{"compound": "monoclinic HfO2", "space_group": "P21/c", "system": "C on O's site next to interstitial H", "method": "r2SCAN", "remark": "C_O–H_i(+7) may not be converged", "metastable transition level ε(7+/6+) measured from the VBM [eV]": 1.29}